First-principles data

1. single-layer NbOCl2 with the NbOI2-type structure, +4% strain along the halogen-bridge axis with the chain axis fixed, relaxed starting from the polar phase: r2SCAN+rVV10 (remark: not checked against measurements) shortest Nb-O distance (Nb with 6 neighbors) 1.82 Å, longest Nb-O distance (Nb with 6 neighbors) 2.05 Å, shortest Nb-Cl distance (Nb with 6 neighbors) 2.45 Å, longest Nb-Cl distance (Nb with 6 neighbors) 2.56 Å